Sc$_{2}$Se$_{2}$Te (Immm, no. 71) / r2SCAN / largest Sc–ligand distance in the first coordination shell 2.913 angstrom
wolframite-type ScTaO$_{4}$, uniaxial strain ε = +2% along [100] / r2SCAN / largest Sc–ligand distance in the first coordination shell 2.186 angstrom / avg. transverse strain ε$_{T}$ -0.782 %
ordered Sc$_{0.25}$In$_{0.5}$Al$_{0.25}$N (Amm2, no. 38), under an applied pressure of 12 GPa / r2SCAN / largest Sc–ligand distance in the first coordination shell 2.064 angstrom / (V − V$_{0}$)/V$_{0}$ -6.577 %
Sc3CuO6 (P-1), -1.5% biaxial strain in the (010) plane / r2SCAN / largest Sc–ligand distance in the first coordination shell 2.289 angstrom / strain along the (010) plane normal 0.808 %
Y$_{3}$Sc$_{2}$InN$_{6}$ (C2/m, no. 12), uniaxial strain ε = +1.2% along [010] / r2SCAN / largest Sc–ligand distance in the first coordination shell 2.410 angstrom / avg. transverse strain ε$_{T}$ -0.269 %
K3Sc3Se2STe3 (Cm), -0.8% uniaxial strain along [100] / r2SCAN / largest Sc–ligand distance in the first coordination shell 2.955 angstrom / avg. transverse strain ε$_{T}$ 0.200 %
YSc$_{2}$AlN$_{4}$ (Cmmm, no. 65), biaxially strained by +2.4% in the (010) plane / r2SCAN / largest Sc–ligand distance in the first coordination shell 2.304 angstrom / strain along the (010) plane normal -2.086 %
MgSc$_{2}$HfN$_{4}$ (P2/m, no. 10), uniaxial strain ε = +2% along [100] / r2SCAN / largest Sc–ligand distance in the first coordination shell 2.296 angstrom / avg. transverse strain ε$_{T}$ -0.349 %
ScSbSe$_{3}$ (P2$_{1}$/m, no. 11), uniaxial strain ε = +1% along [100] / r²SCAN+D3(BJ) / largest Sc–ligand distance in the first coordination shell 2.822 angstrom / avg. transverse strain ε$_{T}$ -0.288 %
ScCoIr$_{2}$B$_{2}$ (Cccm, no. 66), biaxially strained by -1% in the (010) plane / r2SCAN / largest Sc–ligand distance in the first coordination shell 3.063 angstrom / strain along the (010) plane normal 0.813 %
ScVO$_{4}$ (P2/c, no. 13), uniaxial strain ε = -1.6% along [010] / r2SCAN / largest Sc–ligand distance in the first coordination shell 2.346 angstrom / avg. transverse strain ε$_{T}$ 0.323 %
ScSbTi$_{4}$O$_{11}$ (Cm, no. 8) / r2SCAN / largest Sc–ligand distance in the first coordination shell 2.472 angstrom
YSc$_{2}$InN$_{4}$ (Pmm2, no. 25), biaxially strained by -2% in the (010) plane / r2SCAN / largest Sc–ligand distance in the first coordination shell 2.364 angstrom / strain along the (010) plane normal 1.409 %
YSc$_{2}$In$_{2}$N$_{5}$ (Cm, no. 8), biaxially strained by +4.5% in the (001) plane / r2SCAN / largest Sc–ligand distance in the first coordination shell 2.547 angstrom / strain along the (001) plane normal -3.085 %
ordered Sc$_{0.25}$Ga$_{0.5}$Al$_{0.25}$N (Amm2, no. 38), uniaxial strain ε = +0.75% along [100] / r2SCAN / largest Sc–ligand distance in the first coordination shell 2.070 angstrom / avg. transverse strain ε$_{T}$ -0.207 %
ScGe (Cmcm, no. 63), biaxially strained by -0.8% in the (001) plane / r2SCAN / largest Sc–ligand distance in the first coordination shell 3.013 angstrom / strain along the (001) plane normal 0.446 %
orthorhombic LaScO$_{3}$, biaxially strained by +1.6% in the (001) plane / r2SCAN / largest Sc–ligand distance in the first coordination shell 2.137 angstrom / strain along the (001) plane normal -1.303 %
Sc2InAlN4 (C2/m), -1.6% uniaxial strain along [100] / r2SCAN / largest Sc–ligand distance in the first coordination shell 2.331 angstrom / avg. transverse strain ε$_{T}$ 0.312 %
ScGe2 (Cmcm), -1% biaxial strain in the (001) plane / r2SCAN / largest Sc–ligand distance in the first coordination shell 3.043 angstrom / strain along the (001) plane normal 0.591 %